Computed values

According to r2SCAN, the (10-10) surface of Mg14AlSb (P-6m2) has a surface formation energy of 0.64 J m⁻². At the r2SCAN level, KCuO (I4/mmm, tetragonal) shows an enthalpy of formation of -1.09 eV per atom. According to r2SCAN, ScReSi (Pnma) has a density of 9.00 g/cc, an energy above the lowest-energy combination of other phases of -35 meV/atom, a cohesive energy of 6.11 eV per atom and a total DOS at the Fermi energy of 0.38 per eV per atom. At the r2SCAN level, LiZrCu4 (F-43m) shows an enthalpy of formation of -0.10 eV per atom. According to r2SCAN, the (104) TmCu2Ge2 surface (I4/mmm, tetragonal) has a surface formation energy of 1.16 J m⁻². According to r2SCAN, Lu8Ge3VO20 (P1, triclinic) has a density of 7.70 g/cc, an energy above the lowest-energy combination of other phases of 38 meV/atom and a cohesive energy of 6.56 eV per atom. At the r²SCAN+U level, the (0001) MgNiGe2O6 surface (R3, rhombohedral) shows a surface formation energy of 1.11 J m⁻². According to r2SCAN, Ti2Pd5Ag4Pb (P4/mmm) has a shear modulus μ of 40 GPa and a tensile modulus of 108 GPa.